Simulation summary

trigonal NV<sub>2</sub> (P-31m), C trapped at a vacancy of N, lowest in energy of the symmetry-distinct N sites, C–V coordination number 6 by r²SCAN -> nearest C–V separation 2.00 angstrom, C offset from the closest perfect-lattice N position (a vacancy) 0.00 angstrom